Compound, Space group, Case, Method, Remark, Vertical photoluminescence energy for electron capture at charge +3 [eV], "Vertical defect-to-conduction-band transition energy, initial charge +2 [eV]"
monoclinic HfO2, #14, "Te replacing O, O site, CN = 3 (Hf), d_avg = 2.08 Å, M = 1 μB (q = +3), 0 μB (q = +2), metastable at q = +3", DD-r2SCAN, it has rearranged away from the named sites; one charge is never the lowest (negative U); such values missed their lab check, 3.24, 5.27